First-principles data

* PbZr3C (Pnma): r2SCAN meta-GGA ρ_calc 8.48 g/cm^3, signed distance to the hull of all other phases (positive above) 133 meV per atom, cohesive energy Ec 6.05 eV per atom, D(EF) 0.49 per eV per atom
* SnZrI6 (P-31c): r2SCAN+rVV10 ρ_calc 4.89 g/cm^3, signed distance to the hull of all other phases (positive above) -16 meV per atom, cohesive energy Ec 3.12 eV per atom
* angelellite (Fe4O11As2) (P-1): r2SCAN+U ρ_calc 4.77 g/cm^3, signed distance to the hull of all other phases (positive above) -2 meV per atom; vs expt.: density = 4.95 g/cm³ (angelellite, measured specific gravity, natural mineral with some Sb)
* Zn2GeSiN4 (P2_1): r2SCAN+rVV10 ρ_calc 5.56 g/cm^3, signed distance to the hull of all other phases (positive above) 5 meV per atom, cohesive energy Ec 4.63 eV per atom
* AuCu15Sr8O16 (C2/m), no spin: HSE06 hybrid DFT ρ_calc 5.84 g/cm^3
* TiTeS (P-3m1): r2SCAN+rVV10 ρ_calc 4.83 g/cm^3, cohesive energy Ec 4.68 eV per atom, D(EF) 0.293 per eV per atom
* Sc3N2 (C2/m): r2SCAN meta-GGA ρ_calc 3.87 g/cm^3, cohesive energy Ec 6.06 eV per atom, D(EF) 0.344 per eV per atom
* IrScO3 (Pnma): r2SCAN meta-GGA ρ_calc 9.01 g/cm^3, signed distance to the hull of all other phases (positive above) 164 meV per atom, cohesive energy Ec 6.13 eV per atom
* AlSc15Mg8O32 (R-3m): r2SCAN0 ρ_calc 3.59 g/cm^3, signed distance to the hull of all other phases (positive above) 57 meV per atom
* FePb31Se32 (Pm-3m): r2SCAN+rVV10 ρ_calc 8.17 g/cm^3, signed distance to the hull of all other phases (positive above) 18 meV per atom, cohesive energy Ec 3.57 eV per atom, D(EF) 0.00 per eV per atom
* Al2Mg2EuN4 (Cm): r2SCAN+rVV10 ρ_calc 4.73 g/cm^3, signed distance to the hull of all other phases (positive above) 9 meV per atom, cohesive energy Ec 4.95 eV per atom, D(EF) 0.08 per eV per atom
* InHfCu2 (Fm-3m): r2SCAN meta-GGA ρ_calc 10.91 g/cm^3, signed distance to the hull of all other phases (positive above) -9 meV per atom, cohesive energy Ec 4.35 eV per atom, D(EF) 0.30 per eV per atom
* Mn3Ge5 (P-4n2): r2SCAN meta-GGA ρ_calc 7.28 g/cm^3, signed distance to the hull of all other phases (positive above) 151 meV per atom, cohesive energy Ec 3.60 eV per atom, D(EF) 0.56 per eV per atom
* CsCl-type LaIn (Pm-3m): r2SCAN meta-GGA ρ_calc 6.80 g/cm^3, signed distance to the hull of all other phases (positive above) 19 meV per atom, cohesive energy Ec 3.81 eV per atom, D(EF) 0.42 per eV per atom
* Ag2HgSnSe4 (I-4): r2SCAN+rVV10 ρ_calc 6.37 g/cm^3, signed distance to the hull of all other phases (positive above) 11 meV per atom, cohesive energy Ec 2.94 eV per atom, D(EF) 0.00 per eV per atom; vs expt.: Ag2HgSnSe4 (orthorhombic, Pmn21): density = 6.523 g/cm³ (calculated from X-ray data)
* RuHf8Te6 (Pmmn): r2SCAN meta-GGA ρ_calc 10.04 g/cm^3, signed distance to the hull of all other phases (positive above) 32 meV per atom, cohesive energy Ec 5.47 eV per atom, D(EF) 0.45 per eV per atom
* Sr16Ni15RuO48 (P1): r2SCAN+U ρ_calc 5.37 g/cm^3, signed distance to the hull of all other phases (positive above) 16 meV per atom
* Ca4Ir8P7 (P21/m): r2SCAN meta-GGA ρ_calc 9.94 g/cm^3, signed distance to the hull of all other phases (positive above) -14 meV per atom, cohesive energy Ec 5.69 eV per atom, D(EF) 0.40 per eV per atom
* VMg4O5 (R-3m): r2SCAN meta-GGA ρ_calc 4.04 g/cm^3, signed distance to the hull of all other phases (positive above) 7 meV per atom, cohesive energy Ec 5.40 eV per atom
* Hg2GeSe4 (I-4): r2SCAN meta-GGA ρ_calc 6.89 g/cm^3, signed distance to the hull of all other phases (positive above) -9 meV per atom, cohesive energy Ec 2.43 eV per atom; vs expt.: density = 7.223 g/cm³ (low-temperature tetragonal, 298 K, calculated from lattice parameters, X-ray)
* uranium(V) oxide (U2O5) (Pbam): r2SCAN meta-GGA ρ_calc 8.30 g/cm^3, signed distance to the hull of all other phases (positive above) 32 meV per atom, cohesive energy Ec 7.08 eV per atom; vs expt.: U2O5 (orthorhombic, Pnma): density = 8.351 g/cm³
* GaB15Se16 (Cm): r2SCAN+D4 ρ_calc 4.62 g/cm^3, signed distance to the hull of all other phases (positive above) 53 meV per atom
* Ga6AuSr (P4/mmm): r2SCAN meta-GGA ρ_calc 7.24 g/cm^3, signed distance to the hull of all other phases (positive above) -7 meV per atom, cohesive energy Ec 3.17 eV per atom, D(EF) 0.29 per eV per atom
* Pd48SbP15 (Cm), no spin: r2SCAN meta-GGA ρ_calc 9.96 g/cm^3, cohesive energy Ec 4.40 eV per atom, D(EF) 0.32 per eV per atom